First-principles data

Cs2MoI6 (space group P-3m1) / SOGGA11 / DOS within ~0.2 eV of E_F: 0.574 states/eV per atom / DOS spin polarization near E_F: 99.98 % / largest atomic spin magnetic moment: 1.566 Bohr magnetons
Ba3LaAg4 (space group R-3m, No. 166) / PBEsol / DOS within ~0.2 eV of E_F: 0.938 states/eV per atom
WGeO4 (space group P4/mmm, No. 123), P = 6 GPa / r2SCAN / DOS within ~0.2 eV of E_F: 0.530 states/eV per atom
Ir7Sn (space group Fm-3m) / vdW-DF-cx / DOS within ~0.2 eV of E_F: 0.798 states/eV per atom
WRhCoCu (space group F-43m, No. 216) / HSE06 / DOS within ~0.2 eV of E_F: 0.455 states/eV per atom / DOS spin polarization near E_F: 74.83 %
Hf3IrPdIn3 (space group P-6, No. 174), +2% equibiaxial strain in (11-20), other strain components zero / r2SCAN / DOS within ~0.2 eV of E_F: 0.368 states/eV per atom / average in-plane normal stress (+ tensile, − compressive): 5.074 GPa
MoCr3Al2C2 (space group P3m1, No. 156) / HSEsol / DOS within ~0.2 eV of E_F: 0.332 states/eV per atom
Ti2Si (space group I4/mcm), on the lattice of Ti2Ge / MS-B86bl / DOS within ~0.2 eV of E_F: 0.534 states/eV per atom
Co (space group Pm-3n, No. 223) / PBEsol / DOS within ~0.2 eV of E_F: 1.160 states/eV per atom / DOS spin polarization near E_F: -75.19 % / largest atomic spin magnetic moment: 1.746 Bohr magnetons [experiment: Co (P63/mmc): ordered moment = 1.72 μB (for Co, 0 K, neutron diffraction)]
NaCl-type InSe, P = 1.5 GPa / HSE12s / DOS within ~0.2 eV of E_F: 0.441 states/eV per atom / mean magnitude of the group velocity on the Fermi surface: 9.294 10⁵ m/s
simple cubic Sb / rSCAN / DOS within ~0.2 eV of E_F: 0.479 states/eV per atom / mean magnitude of the group velocity on the Fermi surface: 16.04 10⁵ m/s
S (space group I4/mmm, No. 139) / vdW-DF3-opt2 / DOS within ~0.2 eV of E_F: 0.331 states/eV per atom / mean magnitude of the group velocity on the Fermi surface: 8.687 10⁵ m/s / G_VRH: 13.04 GPa / polycrystalline Young's modulus (Hill): 33.97 GPa / c11: 104.6 GPa / c12: 1.99 GPa [experiment: S (Fddd): Young's modulus = 19.5 GPa; S (amorphous, glassy): shear modulus = 2.1 GPa (273 K)]
Te (space group Pm-3m, No. 221) / PBEsol / DOS within ~0.2 eV of E_F: 0.542 states/eV per atom / mean magnitude of the group velocity on the Fermi surface: 16.31 10⁵ m/s
UNiP2 (space group P4/nmm, No. 129), (001)-plane biaxial strain: +1% / PBEsol / DOS within ~0.2 eV of E_F: 1.255 states/eV per atom / DOS spin polarization near E_F: 64.24 % / largest atomic spin magnetic moment: 1.013 Bohr magnetons / elastic strain energy: 1.911 meV per atom / average in-plane normal stress (+ tensile, − compressive): 2.049 GPa
MnFeCo2Ni (space group Fmm2), +1.2% biaxial strain in the (001) plane / PBEsol / DOS within ~0.2 eV of E_F: 1.504 states/eV per atom / DOS spin polarization near E_F: -13.94 % / largest atomic spin magnetic moment: 2.230 Bohr magnetons / elastic strain energy: 3.793 meV per atom / average in-plane normal stress (+ tensile, − compressive): 4.565 GPa
Rh2CoNiAl4 (space group P4mm, No. 99) / HSE06 / DOS within ~0.2 eV of E_F: 0.167 states/eV per atom / DOS spin polarization near E_F: -4.73 % / largest atomic spin magnetic moment: 1.372 Bohr magnetons